Simulation summary

According to r²SCAN+rVV10, Ir(111) on PbO(001) (litharge structure) has an interfacial separation of 2.56 Å. According to r²SCAN+rVV10, Fm-3m VN(100) on a Cm ScAl3N4(010) [wurtzite (11-20)] substrate (remark: this method failed a lab check: work of separation) has a work of separation (WoS) of 1.08 J/m². At the r²SCAN+rVV10 level, Pm-3m ScPt3(111) on a Pm-3m YPt3(111) substrate shows a work of separation (WoS) of 4.36 J/m², a shortest interatomic distance across the interface of 2.78 Å and a contact potential Vc of 0.419 eV. At the r²SCAN+rVV10 level, P6_3/mmc AuSn(10-10) on a R-3m B6O(10-11) substrate shows a shortest interatomic distance across the interface of 2.17 Å and a potential step due to the interface dipole of -1.43 eV. At the r²SCAN+rVV10 level, Cmcm LaRh(010) on a P2_12_12_1 BeO2H2(001) substrate shows a shortest interatomic distance across the interface of 2.30 Å and a potential step due to the interface dipole of -0.00310 eV. According to HSE06 + spin-orbit coupling, In0.1875Al0.0625Ga0.75As/AlAs, strained to GaAs (001) has a CBO (AlAs relative to In0.1875Al0.0625Ga0.75As) of 0.231 eV, a VBO (In0.1875Al0.0625Ga0.75As relative to AlAs) of 0.619 eV, a calculated energy gap of In0.1875Al0.0625Ga0.75As of 1.12 eV and a calculated energy gap of AlAs of 1.97 eV. At the r²SCAN+rVV10 with HSE06 band edges level, the R-3m KErS2(10-11)/R-3m Bi2GeTe4(0001) heterointerface (remark: 4f levels left out) shows a VBO (KErS2 relative to Bi2GeTe4) of -0.466 eV and a CBO (KErS2 relative to Bi2GeTe4) of 2.39 eV. According to r²SCAN+rVV10, IrSb (P63/mmc) has an atomic volume of 19.4 Å³ per atom.